PBEsol run on Al6Cu3Co (P3m1, No. 156) finished: formation enthalpy = -0.32 eV/atom
PBEsol run on Cd4Hg2SeTe5 (Cm) finished: formation enthalpy = -0.31 eV/atom
MACE-MPA-0+D3(BJ) (machine-learned potential) run on SnSiO4 (P312), P312 order with 12% unlike pairs finished: formation enthalpy = -2.19 eV/atom
HSE06 run on Fe2CrSi3 (Cmmm, No. 65) (remark: doubtful: it includes the strain energy of another functional's geometry) finished: formation enthalpy = 0.05 eV/atom
PET-OMAD-S (machine-learned potential) run on Ga2In2BN5 (R3m, No. 160) finished: formation enthalpy = -0.15 eV/atom
GAM run on Sr2Co3O3S2 (Pbam) (remark: not the ground state; doubtful: it includes the strain energy of another functional's geometry) finished: formation enthalpy = -0.93 eV/atom
r²SCAN+D3(BJ)-ATM run on C10H4Cl2N4S4 (P21/c, No. 14) finished: formation enthalpy = 0.07 eV/atom
PBEsol run on SnGa2CdAs4 (I-42m, No. 121) finished: formation enthalpy = -0.18 eV/atom
BEEF-vdW run on NiPt5Fe6 (Immm, No. 71) (remark: doubtful: it includes the strain energy of another functional's geometry) finished: formation enthalpy = -0.17 eV/atom
PBE+U run on MnAg2GeO5 (P4/nmm, No. 129) finished: formation enthalpy = -1.28 eV/atom
RPA@r²SCAN run on ordered Ba0.25Ca0.75O (Pm-3m, No. 221) finished: formation enthalpy = -2.95 eV/atom
PET-OMat-S+D3(BJ) (machine-learned potential) run on C9H10P2 (P21, No. 4) (remark: doubtful: it relaxed to a cell whose proportions differ from the given one's by over 8%) finished: formation enthalpy = 0.07 eV/atom
rSCAN run on SnPbGe2 (Pmc21) (remark: doubtful: it includes the strain energy of another functional's geometry) finished: formation enthalpy = 0.15 eV/atom
BLYP run on Li6LuSe8 (Fm-3m, No. 225) (remark: doubtful: it includes the strain energy of another functional's geometry) finished: formation enthalpy = -0.75 eV/atom
PBEsol run on Al6S2OSe6 (Imm2, No. 44) finished: formation enthalpy = -1.06 eV/atom
WC run on Pb6Zn4Se2TeS7 (Pm) (remark: doubtful: it includes the strain energy of another functional's geometry) finished: formation enthalpy = -0.54 eV/atom